Mo2SSeTe2 (P3m1) by r2SCAN0 → calculated smallest direct gap 2.122 eV
Rb2CaMn2Te4 (C2/m), on the lattice of Cs2CaMn2Te4 by PBEsol → net magnetic moment μ 0.00 μB/atom